Simulation summary

Crystal; Symmetry; System; Theory; Result
barium strontium bismuth oxide (BaSr₃Bi₂O); #107; (107) surface, top layer Bi, then Ba, Sr, O (out of SrO) and Sr, from the bulk band edges; DFT-HSE06; conduction band minimum below the vacuum level 2.08 eV
EuSn intermetallic; #63; (001) surface, top layer a half-occupied layer of EuSn, then EuSn; DFT-r2SCAN; E_vac − EF 3.27 eV